Simulation summary

Task: estimate the r2SCAN+rVV10 result for one Ta atom on free-standing monolayer 1H-WS2 with two neighbouring empty S columns (where it lands) (remark: this method missed its lab check).
Answer: distance from the sheet's mid-plane 1.68 Å

Q: What does DFT (r2SCAN) give for a Zn atom (bonded to 4 O; 3.43 Å from the defect) at interstitial H (charge -1; as a hydroxyl; nearest metals Zn at 2.4 Å, Ga at 2.5 Å, In at 2.5 Å, In at 2.8 Å and Ga at 3.2 Å) in a-InGaZnO₄ at a low density of 5.53 g/cm³ (remark: not checked against measurements; a learned potential made the glass; metals trap two of the electrons, and in HSE06 such forms are almost never as stable as charge +1; includes a lasting rearrangement of the glass; without the cell's charged background, about 0.2 eV higher per unit of positive charge; with the core hole its sign may differ)?
A: The initial-state Zn 1s binding-energy shift (relative to its element's mean in the defect-free film) is -0.06 eV and the initial-state Zn 1s binding-energy shift (relative to the same atom without the defect) is -0.24 eV.

Task: estimate the r2SCAN molecular dynamics result for one impact of a neutral 25 eV Ar atom on F-passivated 2×1 Si(100) surface with each dimer atom capped by a single F (incident along the normal, aimed at a point 0.1 Å from the highest atom, which is F, on a line that passes 0.11 Å from F 1.5 Å above the top and 0.60 Å from Si at the top, slab at 0 K, depths below the host's highest atom, negative above it) (remark: one trajectory, not a mean).
Answer: kinetic energy of the slab (at 88.1 fs) 12.10 eV, kinetic energy of the slab (at 129.5 fs) 5.71 eV, kinetic energy of the slab (at 213.5 fs) 9.02 eV, kinetic energy of the slab (at 294.3 fs) 8.91 eV, kinetic energy of the slab (at 387.3 fs) 7.38 eV and kinetic energy of the slab (at 441.3 fs) 6.56 eV

Q: What does rev-vdW-DF2 with HSE06 band edges give for substitutional As on the O site in rhombohedral BTO (with the pure elements as reservoirs) (remark: not checked against measurements)?
A: The formation energy with Fermi level in mid gap is 6.81 eV and the most stable charge with Fermi level in mid gap is 3 e.

Task: estimate the rev-vdW-DF2//r2SCAN+rVV10 result for the reaction [C5H7O2]* + HfCl4 → Cl* + [C5H7O2]HfCl3* at a full inhibitor layer of acetylacetone (enol) (bound by Hacac → C5H7O2* + ½ H2; 3.4 per nm²), less one molecule per cell, on pristine (100) surface of TiN (1.78 nm² cell) (remark: not checked against measurements; in the adsorbed product the ligand only bridges to the surface).
Answer: reaction energy (from the separated reactants to the adsorbed products) -1.10 eV

Q: What does DFT-PBEsol give for Os_Al–V_Al defect complex in Al₃Os₂ (space group I4/mmm) (remark: the same calculation in r2SCAN missed its lab check on diffusion in compounds; its lowest form is Os vacancy plus 2 × Os on Al's site; uses lower magnetic states in which it wasn't relaxed)?
A: The migration barrier (in the basal plane) is 1.61 eV, the activation energy of diffusion, formation plus migration (in the basal plane, stoichiometric crystal at 300 °C) is 4.49 eV and the saddle-point energy relative to the unreconstructed defect (in the basal plane) is 0.92 eV.

Q: What does hybrid DFT (HSE06) give for In₂Ir (space group Fddd) (r2SCAN structure, axes a < b < c)?
A: The mean Fermi velocity is 7.35 ×10⁵ m/s.

Q: What does DFT (r2SCAN) give for a Ta atom (bonded to 4 O at 1.82 to 1.88 Å; 3.7 Å into the amorphous Ta2O5 from the electrode's outer plane) in a stack of TiN(001)/a-Ta₂O₅/TiN(001) stack with 5.2 extra O atoms per nm² (remark: one small model of the interface)?
A: The Bader charge of Ta (ground state) is 2.92 e.

Q: What does ωB97M-V//ωB97X-D3(BJ) give for the gas-phase dipolar dissociation e⁻ + SiCl₂(NH₃) → SiCl₂⁻ + NH₃⁺ + e⁻ (remark: not checked against measurements)?
A: The thermochemical threshold energy at 0 K is 9.89 eV.

Q: What does ωB97X-D3(BJ) give for gaseous LaCl⁻ (doublet, anion of: lanthanum monochloride)?
A: The Hirshfeld charge on the La atom is -0.58 e, the Hirshfeld charge on the Cl atom is -0.42 e, the Hirshfeld spin population on the La atom is 0.99 and the Hirshfeld spin population on the Cl atom is 0.01.

Q: What does one-shot HSE06 on r2SCAN+rVV10 orbitals and geometries give for a freestanding (111)-oriented HfO₂ thin film 5 cation layers thick, cut from the ferroelectric orthorhombic Pca2_1 phase (polar axis c, at +1.5% biaxial strain, with 1 × (OH⁻ added on the positive face and H⁺ added on the negative face) per 46 Å² cell) (remark: not checked against measurements)?
A: The surface energy (mean of both faces, relative to the equally strained crystal and free H2O at 0 K) is 1.06 J/m2, the energy relative to the bulk monoclinic (P21/c) phase without strain and free H2O at 0 K is 393.8 meV per cation, the energy of the equally strained crystal that it was cut from relative to the bulk monoclinic (P21/c) phase without strain is 86.6 meV per cation and the energy change from the bare film (per pair of charges put on the faces, taking up H2O, negative if favorable) is -1.939 eV.

Task: estimate the rev-vdW-DF2 result for Mo((CH₃)₃CN)Cl₂ adsorbed on the Mo(110) surface (remark: a bond is so stretched that an adsorbate may be little more than its pieces; some starts fell apart, so it may be short-lived).
Answer: shortest bond from adsorbate Mo to surface Mo 2.36 Å, shortest bond from adsorbate N to surface Mo 2.19 Å, shortest bond from adsorbate Cl to surface Mo 2.53 Å, Mo-C bond length within the adsorbate 2.65 Å, longest C-C bond length within the adsorbate 1.54 Å and Mo-N bond length within the adsorbate 2.09 Å

Task: estimate the r2SCAN with HSE06 band edges + a hydrogenic model with r2SCAN's band mass result for an interstitial Al atom in germanium (in the growth that favours it most, with chemical potentials relative to the elements of 0 eV for Al) (remark: an unsure finite-size correction; a lower state may be missing; not checked against measurements).
Answer: formation energy with Fermi level at valence band top (charge 0) 3.47 eV

Task: estimate the PBEsol ΔSCF on r2SCAN+rVV10 geometries result for a surface O atom (bonded to H and Si, and to Hf of the adsorbate; donating an H bond to O; 1.2 Å below the adsorbate-free surface's top heavy atom; one of 2 alike) beside intact adsorbed HfBr4 on amorphous SiO₂ surface with OH at an areal density of 4.1 nm⁻² (coverage 0.69 per nm²) (remark: its lab check passed, but had no case like this; one small patch, and a learned potential made the glass; the surface is metastable, as it has a lower form).
Answer: core-level O 1s binding energy (from the vacuum level of the adsorbate-free surface, calibrated to one measured line) 538.97 eV and core-level O 1s binding-energy shift (relative to the substrate's own line) 0.81 eV

Q: What does rev-vdW-DF2 give for BOC(CH₃)(CHC(CH₃)(O))_ad → acac_ad + B_ad on iridium (111) (acac: acetylacetonate) (remark: this method missed its lab check)?
A: The activation barrier from the adsorbed reactant is 1.72 eV.

Task: estimate the rev-vdW-DF2 result for the SiICH₂CHCH₂* → SiCH₂CHCH₂* + I* step on the Si-terminated IrSi(011) slab (axes b < a < c) (remark: not checked against measurements).
Answer: reaction energy (each species adsorbed separately) 0.09 eV

Task: estimate the LAK ΔSCF on r2SCAN geometries result for a Ti atom (bonded to 3 N at 2.07 to 2.10 Å and 2 O at 2.15 to 2.37 Å; 2.1 Å from the defect's centre; in the electrode's outer plane that the polarization points away from) at an O vacancy (1.3 Å outside the electrode's outer plane that the polarization points away from) in a stack of TiN(111)/orthorhombic Hf₀.₅Zr₀.₅O₂/TiN(111) stack with 5.6 additional O atoms per nm² (remark: atoms' shifts narrowly missed their lab check; one small model of the interface; the oxide has a head-to-head domain wall).
Answer: core-level Ti 2p3/2 binding energy (from the Fermi level, calibrated to one measured line) 454.66 eV and core-level Ti 2p binding-energy shift (relative to the mean line inside the electrode without the defect) -0.36 eV

Task: estimate the detailed balance with unit sticking on rev-vdW-DF2 result for CH3NH2 adsorbed on Ni(111) (remark: this method missed its lab check on binding energies).
Answer: log10 of the desorption rate constant in s⁻¹ (200 °C) 5.3, log10 of the desorption rate constant in s⁻¹ (300 °C) 7.2 and log10 of the desorption rate constant in s⁻¹ (400 °C) 8.5

Q: What does r2SCAN+rVV10 give for a top Ni atom (originally bonded to 5 Cl) carrying 1 N2H4 on NiCl₂(101̄4) slab (1.44 nm² cell)?
A: The Bader charge of the Ni atom is 1.12 e, the total Bader charge of the ligands is 0.17 e, the outward displacement of the Ni atom is 0.23 Å, the length of the Ni atom's shortest bond to the surface is 2.37 Å and the number of the Ni atom's remaining bonds to the surface is 5.

Task: estimate the PBEsol + Boltzmann transport result for rock-salt tin arsenide (space group Fm3̄m) (remark: the same calculation in r2SCAN missed its lab check; the phonons aren't converged).
Answer: phonon-limited resistivity at 295 K 7.45 μΩ cm, phonon-limited resistivity at 373 K 9.54 μΩ cm and phonon-limited resistivity at 673 K 17.5 μΩ cm

Q: What does PBEsol on rescaled r2SCAN geometries give for a free-standing 1.07 nm thick (100) film of Cu (space group Fm-3m) (6 atomic layers, with 7.8 H atoms/nm² adsorbed in an ordered layer on the top face, 300 K, current along [011]) (remark: not checked against measurements)?
A: The ballistic conductance per width is 10.8 G₀/nm, the ballistic conductance per cross-sectional area is 0.786 ×10¹⁵ S/m², the ratio to the bulk's ballistic conductance per area is 0.664, the ratio to the bulk's conductivity (at the same constant relaxation time) is 0.483 and the ratio to the clean film's ballistic conductance (along the same crystal direction) is 0.688.

Task: estimate the PBEsol (partly with r2SCAN force constants) + T-matrix and Boltzmann transport result for P on Al's site in zinc-blende AlAs (space group F-43m) (charge +2, no free-carrier scattering, 1e20 defects/cm³) (remark: the same calculation in r2SCAN missed its lab check on dopants that give free carriers; the defect's scattering is probably a little low).
Answer: reduction of the lattice thermal conductivity at 300 K 34 % and added thermal resistivity at 300 K 7.4 m K/kW

Q: What does rev-vdW-DF2 give for the reaction SiCH3* + H* → CH4* + Si* on Si-terminated C54-TiSi2(111) (remark: not checked against measurements; the surface itself rearranges)?
A: The reaction energy (each species adsorbed separately) is 0.19 eV.

Task: estimate the DFT (r2SCAN) result for a free-standing 1.69 nm thick (111) film of PtAl (space group P213) (24 atomic layers, unlike faces with the top one Pt-terminated and cut 0.87 Å above the next Al layer, 300 K, current along [10-1], by projection on atomic spheres).
Answer: share of the ballistic conductance (layer 19 from the top, Pt) 9.3 %, share of the ballistic conductance (layer 20 from the top, Al) 0.6 %, share of the ballistic conductance (layer 21 from the top, Pt) 2.5 %, share of the ballistic conductance (layer 22 from the top, Al) 1.9 %, share of the ballistic conductance (layer 23 from the top, Pt) 11.3 % and share of the ballistic conductance (layer 24 from the top, Al) 1.2 %